r²SCAN predicts that Ca3C3Se [P-6m2] has a √⟨u_c²⟩ of Ca at 298 K of 0.115 angstrom, a 298 K rms displacement ⟨u_⊥c²⟩^(1/2) of calcium atoms of 0.103 angstrom, a √⟨u_c²⟩ of C at 298 K of 0.101 angstrom, a 298 K rms displacement ⟨u_⊥c²⟩^(1/2) of carbon atoms of 0.110 angstrom, a √⟨u_c²⟩ of Se at 298 K of 0.093 angstrom and a 298 K rms displacement ⟨u_⊥c²⟩^(1/2) of selenium atoms of 0.093 angstrom.

r2SCAN+rVV10 predicts that InLaBa3S6 [R-3c, no. 167] has a √⟨u_c²⟩ of Ba at 298 K of 0.098 angstrom, a 298 K rms displacement ⟨u_⊥c²⟩^(1/2) of barium atoms of 0.098 angstrom, a √⟨u_c²⟩ of La at 298 K of 0.077 angstrom, a 298 K rms displacement ⟨u_⊥c²⟩^(1/2) of lanthanum atoms of 0.095 angstrom, a √⟨u_c²⟩ of In at 298 K of 0.079 angstrom and a 298 K rms displacement ⟨u_⊥c²⟩^(1/2) of indium atoms of 0.094 angstrom.